| Compound | Case | Theory | Remark | Segregation energy of Y dopants from mid-film sites (negative if energetically favourable) [eV per Y] |
|---|---|---|---|---|
| wurtzite GaN (0001) slab model (space group P63mc, 7 cation layers, no substrate) | 2×2 cell of 35 Å², terminated by 3 OH⁻ (positive face) and 3 H⁺ (negative face), with 1 Ga replaced by Y in the surface cation layer at the positive face | r²SCAN+rVV10 | this method missed its lab check | -3.623 |